According to PBEsol+U, tetragonal VAgLiKO4 in I-4, #82 (remark: doubtful: it includes the strain energy of another functional's geometry) has an excess enthalpy over a mechanical mixture of I-42m KAg2VO4 and I-42m KLi2VO4 of -17.02 meV per atom.

According to PBEsol+U, tetragonal V2Ag3LiK2O8 in P-4, #81 (remark: doubtful: it includes the strain energy of another functional's geometry) has an excess enthalpy over a mechanical mixture of I-42m KAg2VO4 and I-42m KLi2VO4 of -0.440 meV per atom.

At the PBEsol+U level, tetragonal V2AgLi3K2O8 in P-4, #81 (remark: doubtful: it includes the strain energy of another functional's geometry) shows an excess enthalpy over a mechanical mixture of I-42m KAg2VO4 and I-42m KLi2VO4 of -4.714 meV per atom.